When the 12 O atoms (those within 4 Å of the defect) at an O vacancy (charge 0; the missing O was bonded to 1 In and 3 Zn; nearest metals Zn at 1.7 Å, Zn at 1.9 Å, In at 2.0 Å, Zn at 2.5 Å and Ga at 3.5 Å) in a-InGaZnO4 is calculated with r²SCAN (remark: not checked against measurements; a learned potential made the glass; it may ionize in a larger cell), the initial-state contribution to the mean oxygen 1s binding-energy shift from the same atoms in the absence of the defect is 0.04 eV.

When the 10 non-hydroxyl O atoms (those within 4 Å of the defect) at interstitial H (charge -1; as a hydroxyl; nearest metals Ga at 2.4 Å, Ga at 2.5 Å, Zn at 2.6 Å, Zn at 2.7 Å and In at 2.8 Å) in amorphous In-Ga-Zn-O (In:Ga:Zn = 1:3:2) is calculated with r²SCAN (remark: not checked against measurements; a learned potential made the glass; metals trap two of the electrons, and in HSE06 such forms are almost never as stable as charge +1; without the cell's charged background, about 0.2 eV higher per unit of positive charge), the initial-state contribution to the mean oxygen 1s binding-energy shift from the same atoms in the absence of the defect is -0.02 eV.

We ran r²SCAN on the 11 non-hydroxyl O atoms (those within 4 Å of the defect) at interstitial H (charge -1; as a hydroxyl; nearest metals Zn at 2.3 Å, Zn at 2.5 Å, In at 2.6 Å, In at 2.6 Å and In at 2.9 Å) in amorphous In-Ga-Zn-O (In:Ga:Zn = 3:1:2) (remark: not checked against measurements; a learned potential made the glass; it may ionize in a larger cell; metals trap two of the electrons, and in HSE06 such forms are almost never as stable as charge +1; without the cell's charged background, about 0.2 eV higher per unit of positive charge) and found that its initial-state contribution to the mean oxygen 1s binding-energy shift from the same atoms in the absence of the defect is 0.09 eV.